With r2SCAN, we obtain for Ba3Pb4 [Immm, no. 71] a V/N of 41 Å^3/atom.